{"formula": "amorphous In-Ga-Zn oxide (In:Ga:Zn = 1:3:6)", "case": "Ga atom (bonded to 4 O at 1.79 to 1.89 Å), defect-free, quenched sample 5", "xc": "r2SCAN meta-GGA", "remark": "such values missed their lab check; a learned potential made the glass; the sign means little, as η is near 1", "quadrupole coupling C_Q of ⁷¹Ga [MHz]": -20.4, "field-gradient asymmetry η": 0.94}
{"formula": "amorphous indium gallium oxide with an atomic In:Ga ratio of 1:2", "case": "Ga atom (bonded to 4 O; 3.72 Å from the defect) at an O vacancy (charge 0; the missing O was bonded to 2 In and 1 Ga; nearest metals Ga at 1.4 Å, In at 2.1 Å, In at 2.5 Å, Ga at 2.9 Å and Ga at 3.3 Å)", "xc": "r2SCAN meta-GGA", "remark": "such values missed their lab check; a learned potential made the glass", "quadrupole coupling C_Q of ⁷¹Ga [MHz]": 9.8, "field-gradient asymmetry η": 0.67}
{"formula": "amorphous Ga-Zn oxide (Ga:Zn = 2:1)", "case": "Ga atom (bonded to 4 O; 2.40 Å from the defect) at an O vacancy holding one H (charge +1; as H on metal; the missing O was bonded to 2 Ga and 2 Zn; nearest metals Zn at 1.9 Å, Ga at 1.9 Å, Zn at 2.4 Å, Ga at 2.4 Å and Zn at 3.4 Å)", "xc": "HSE06 on r²SCAN geometries", "remark": "such values missed their lab check; a learned potential made the glass", "quadrupole coupling C_Q of ⁷¹Ga [MHz]": 23.6}
{"formula": "amorphous 3:1:2 indium-gallium-zinc oxide", "case": "Ga atom (bonded to 4 O; 3.41 Å from the defect) at an O vacancy holding two H (charge +2; as one H on metal and a hydroxyl; the missing O was bonded to 1 In and 2 Zn; nearest metals Zn at 1.9 Å, Zn at 2.0 Å, In at 2.1 Å, In at 3.3 Å and Ga at 3.4 Å)", "xc": "LAK on r²SCAN geometries", "remark": "such values missed their lab check; a learned potential made the glass", "quadrupole coupling C_Q of ⁷¹Ga [MHz]": 21.2}
{"formula": "Ga2O3 with an amorphous structure", "case": "Ga atom (neighbours O at 1.83, 1.94, 2.03 and 2.06 Å; H at 1.62 Å; nearest metal Ga at 3.06 Å; 1.62 Å from the defect) at an O vacancy holding two H (charge 0; as two H on metals; the missing O was bonded to 3 Ga; nearest metals Ga at 1.6 Å, Ga at 2.0 Å, Ga at 2.1 Å, Ga at 3.0 Å and Ga at 3.6 Å)", "xc": "HSE06 on r²SCAN geometries", "remark": "such values missed their lab check; a learned potential made the glass", "quadrupole coupling C_Q of ⁷¹Ga [MHz]": -36.0, "field-gradient asymmetry η": 0.31}
{"formula": "amorphous In-Ga oxide (In:Ga = 2:1)", "case": "Ga atom (bonded to 5 O at 1.89 to 1.98 Å), defect-free, quenched sample 8", "xc": "HSE06 on r²SCAN geometries", "remark": "such values missed their lab check; a learned potential made the glass", "quadrupole coupling C_Q of ⁷¹Ga [MHz]": -10.9}
{"formula": "amorphous gallium zinc oxide with an atomic Ga:Zn ratio of 5:1", "case": "Ga atom (bonded to 4 O; 3.56 Å from the defect) at interstitial H (charge -1; as a hydroxyl; nearest metals Ga at 2.4 Å, Ga at 2.6 Å, Ga at 2.7 Å, Zn at 3.0 Å and Ga at 3.2 Å)", "xc": "LAK on r²SCAN geometries", "remark": "such values missed their lab check; a learned potential made the glass; metals trap two of the electrons; the sign means little, as η is near 1", "quadrupole coupling C_Q of ⁷¹Ga [MHz]": -7.1}
{"formula": "amorphous indium gallium oxide with an atomic In:Ga ratio of 1:5", "case": "Ga atom (bonded to 5 O; 3.13 Å from the defect) at an O vacancy holding two H (charge +2; as one H on metal and a hydroxyl; the missing O was bonded to 1 In and 2 Ga; nearest metals Ga at 1.8 Å, Ga at 1.9 Å, In at 2.3 Å, Ga at 3.1 Å and Ga at 3.3 Å)", "xc": "r2SCAN meta-GGA", "remark": "such values missed their lab check; a learned potential made the glass; the sign means little, as η is near 1", "quadrupole coupling C_Q of ⁷¹Ga [MHz]": 10.0, "field-gradient asymmetry η": 0.95}
{"formula": "amorphous 1:4:1 indium-gallium-zinc oxide", "case": "Ga atom (with a share of the trapped electrons; neighbours O at 1.96, 1.96 and 1.96 Å; nearest metal In at 2.67 Å; 1.53 Å from the defect) at an O vacancy with one H 2.0 Å away (charge -1; as H on metal; the missing O was bonded to 1 In and 2 Ga; the metals nearest to the vacant site are Ga at 1.5 Å, In at 1.6 Å, Ga at 2.3 Å, Ga at 3.3 Å and Zn at 3.6 Å)", "xc": "LAK on r²SCAN geometries", "remark": "such values missed their lab check; a learned potential made the glass; metals trap two of the electrons, and in HSE06 such forms are almost never as stable as charge +1", "quadrupole coupling C_Q of ⁷¹Ga [MHz]": -18.6, "field-gradient asymmetry η": 0.28}
{"formula": "amorphous 1:3:2 indium-gallium-zinc oxide", "case": "Ga atom (bonded to 4 O; 3.78 Å from the defect) at interstitial H (charge -1; as H on metal; nearest metals In at 1.9 Å, Ga at 1.9 Å, Zn at 2.0 Å, Ga at 3.1 Å and Ga at 3.3 Å)", "xc": "LAK on r²SCAN geometries", "remark": "such values missed their lab check; a learned potential made the glass; usually not the lowest form at this charge", "quadrupole coupling C_Q of ⁷¹Ga [MHz]": -22.7}
{"formula": "amorphous 1:2:1 indium-gallium-zinc oxide", "case": "Ga atom (bonded to 4 O; 2.81 Å from the defect) at an O vacancy with one H 3.9 Å away (charge -1; as H on metal; the missing O was bonded to 1 In and 2 Ga; the metals nearest to the vacant site are In at 1.4 Å, Ga at 1.7 Å, Zn at 2.2 Å, Ga at 2.8 Å and Zn at 3.6 Å)", "xc": "LAK on r²SCAN geometries", "remark": "such values missed their lab check; a learned potential made the glass; metals trap two of the electrons, and in HSE06 such forms are almost never as stable as charge +1", "quadrupole coupling C_Q of ⁷¹Ga [MHz]": 26.3}
{"formula": "amorphous gallium zinc oxide with an atomic Ga:Zn ratio of 1:5", "case": "Ga atom (bonded to 5 O; to 4 O without the defect; 3.79 Å from the defect) at an O vacancy (charge 0; the missing O was bonded to 1 Ga and 3 Zn; nearest metals Zn at 1.6 Å, Ga at 1.6 Å, Zn at 2.4 Å, Zn at 2.4 Å and Ga at 3.2 Å)", "xc": "HSE06 on r²SCAN geometries", "remark": "such values missed their lab check; a learned potential made the glass", "quadrupole coupling C_Q of ⁷¹Ga [MHz]": 8.0}
{"formula": "amorphous gallium zinc oxide with an atomic Ga:Zn ratio of 1:1", "case": "Ga atom (bonded to 4 O; 4.00 Å from the defect) at an O vacancy with one H 2.4 Å away (charge -1; as H on metal; the missing O was bonded to 1 Ga and 2 Zn; the metals nearest to the vacant site are Ga at 1.4 Å, Zn at 1.6 Å, Zn at 1.7 Å, Ga at 3.3 Å and Ga at 3.4 Å)", "xc": "HSE06 on r²SCAN geometries", "remark": "such values missed their lab check; a learned potential made the glass; metals trap two of the electrons", "quadrupole coupling C_Q of ⁷¹Ga [MHz]": -13.4}
{"formula": "amorphous In-Ga oxide (In:Ga = 1:1)", "case": "Ga atom (bonded to 5 O; 3.17 Å from the defect) at interstitial H (charge -1; as H on metal; nearest metals Ga at 1.5 Å, In at 2.3 Å, Ga at 3.2 Å, In at 3.3 Å and Ga at 3.3 Å)", "xc": "HSE06 on r²SCAN geometries", "remark": "such values missed their lab check; a learned potential made the glass; usually not the lowest form at this charge", "quadrupole coupling C_Q of ⁷¹Ga [MHz]": -19.8}
{"formula": "amorphous gallium zinc oxide with an atomic Ga:Zn ratio of 1:2", "case": "Ga atom (bonded to 4 O at 1.81 to 1.91 Å), quenched, defect-free, sample ID 3", "xc": "r2SCAN meta-GGA", "remark": "such values missed their lab check; a learned potential made the glass", "quadrupole coupling C_Q of ⁷¹Ga [MHz]": -21.8, "field-gradient asymmetry η": 0.33}
{"formula": "amorphous In-Ga-Zn oxide (In:Ga:Zn = 3:2:1)", "case": "Ga atom (bonded to 4 O; 3.36 Å from the defect) at interstitial H (charge -1; as a hydroxyl; nearest metals In at 2.6 Å, In at 2.6 Å, Ga at 2.7 Å, In at 2.7 Å and Ga at 3.0 Å)", "xc": "LAK on r²SCAN geometries", "remark": "such values missed their lab check; a learned potential made the glass; it may ionize in a larger cell; metals trap two of the electrons, and in HSE06 such forms are almost never as stable as charge +1", "quadrupole coupling C_Q of ⁷¹Ga [MHz]": 22.3}
{"formula": "amorphous 2:1:2 indium-gallium-zinc oxide", "case": "Ga atom (bonded to 4 O; 3.51 Å from the defect) at an O vacancy (charge +2; the missing O was bonded to 2 In, 1 Ga and 1 Zn; nearest metals Ga at 1.6 Å, Zn at 1.9 Å, In at 2.5 Å, In at 2.7 Å and In at 3.3 Å)", "xc": "LAK on r²SCAN geometries", "remark": "such values missed their lab check; a learned potential made the glass; includes a lasting rearrangement of the glass", "quadrupole coupling C_Q of ⁷¹Ga [MHz]": -8.8}
{"formula": "amorphous 3:1:1 indium-gallium-zinc oxide", "case": "Ga atom (bonded to 4 O; 3.98 Å from the defect) at an O vacancy with one H 3.4 Å away (charge -1; as H on metal; the missing O was bonded to 2 In, 1 Ga and 1 Zn; the metals nearest to the vacant site are In at 1.9 Å, In at 1.9 Å, In at 2.5 Å, Zn at 2.5 Å and Ga at 3.3 Å)", "xc": "LAK on r²SCAN geometries", "remark": "such values missed their lab check; a learned potential made the glass; metals trap two of the electrons, and in HSE06 such forms are almost never as stable as charge +1; the sign means little, as η is near 1", "quadrupole coupling C_Q of ⁷¹Ga [MHz]": 10.4}
{"formula": "amorphous 2:3:1 indium-gallium-zinc oxide", "case": "Ga atom (bonded to 4 O; 3.43 Å from the defect) at an O vacancy holding one H (charge +1; as H on metal; the missing O was bonded to 2 Ga and 1 Zn; nearest metals Ga at 1.7 Å, Ga at 1.7 Å, Zn at 2.6 Å, Ga at 3.5 Å and Zn at 3.5 Å)", "xc": "HSE06 on r²SCAN geometries", "remark": "such values missed their lab check; a learned potential made the glass; includes a lasting rearrangement of the glass", "quadrupole coupling C_Q of ⁷¹Ga [MHz]": 13.6}
{"formula": "amorphous InGaZnO4 quenched at 270 K/ps", "case": "Ga atom (bonded to 4 O; 3.25 Å from the defect) at interstitial H (charge +1; as a hydroxyl; nearest metals Zn at 2.3 Å, Zn at 2.5 Å, Ga at 2.7 Å, Ga at 3.0 Å and In at 3.0 Å)", "xc": "HSE06 on r²SCAN geometries", "remark": "such values missed their lab check; a learned potential made the glass", "quadrupole coupling C_Q of ⁷¹Ga [MHz]": -24.2}